Task: estimate the DLPNO-CCSD(T)/CBS//B3LYP-D4 plus ωB97M-V/SMD solvation with no outer waters result for the aqueous equilibrium [Ge(OH)5]⁻ + C3H6O3 ⇌ [Ge(C3H4O3)(OH)3]⁻ + 2 H2O (ligand, in any protonation state: L-lactate) (remark: not checked against measurements, and ωB97M-V/SMD's mean absolute error on binding constants is 9.3 log units).
Answer: log K at 25 °C 12.3

Task: estimate the PBE0-D3(BJ)/SMD//B3LYP-D4 with no outer waters result for the conversion of [RuO(OH)4] to [RuO2(C3H3O4)(OH)(H2O)] in water with uptake of C3H4O4 and release of H2O (ligand, in any protonation state: malonate) (remark: not checked against measurements, and ωB97M-V/SMD's mean absolute error on binding constants is 9.3 log units).
Answer: log K at 25 °C -0.4

Q: What does ωB97M-V/C-PCM//B3LYP-D4 with no outer waters give for the aqueous equilibrium [VO(C2HO4)(OH)(H2O)2]⁺ + C2H2O4 ⇌ [VO(C2HO4)(C2H2O4)(OH)(H2O)2]⁺ (ligand, in any protonation state: oxalate) (remark: not checked against measurements, and ωB97M-V/SMD's mean absolute error on binding constants is 9.3 log units)?
A: The log K at 25 °C is -4.1.

Task: estimate the r2SCAN-D4/SMD//B3LYP-D4 with 12 explicit outer waters result for the aqueous equilibrium [Zr(OH)4(H2O)2] + C6H9NO6 ⇌ [Zr(C6H6NO6)(OH)(H2O)3] + 2 H2O (ligand, in any protonation state: nitrilotriacetate) (remark: not checked against measurements, and ωB97M-V/SMD's mean absolute error on binding constants is 2.5 log units; a structure keeps a stray imaginary mode).
Answer: log K at 25 °C 18.4

Q: What does DLPNO-CCSD(T)/CBS//B3LYP-D4 plus ωB97M-V/SMD solvation with no outer waters give for Zr(OH)4(H2O)2 + C3H7NO3 = Zr(C3H6NO3)(OH)3(H2O) + 2 H2O (aqueous) (ligand, in any protonation state: L-serinate) (remark: not checked against measurements, and ωB97M-V/SMD's mean absolute error on binding constants is 9.3 log units)?
A: The log K at 25 °C is 7.0.

Q: What does PBE0-D3(BJ)/SMD//B3LYP-D4 with no outer waters give for the aqueous equilibrium [TaO(C6H4O2)(OH)2(H2O)]⁻ + C6H6O2 ⇌ [Ta(C6H4O2)2(OH)2]⁻ + 2 H2O (ligand, in any protonation state: catecholate) (remark: not checked against measurements, and ωB97M-V/SMD's mean absolute error on binding constants is 9.3 log units)?
A: The log K at 25 °C is 8.2.

Task: estimate the PBE0-D3(BJ)/SMD//B3LYP-D4 with no outer waters result for Ge(OH)4 + C7H6O3 = Ge(C7H5O3)(OH)3(H2O) (aqueous) (ligand, in any protonation state: salicylate) (remark: not checked against measurements, and ωB97M-V/SMD's mean absolute error on binding constants is 9.3 log units).
Answer: log K at 25 °C -5.8

Task: estimate the LC-ωPBE-D3(BJ)/SMD//B3LYP-D4 with no outer waters result for B(H2PO4)(OH)2 + H3PO4 = B(H2PO4)2(OH)(H2O) (aqueous) (ligand, in any protonation state: phosphate) (remark: not checked against measurements, and ωB97M-V/SMD's mean absolute error on binding constants is 9.3 log units).
Answer: log K at 25 °C -0.8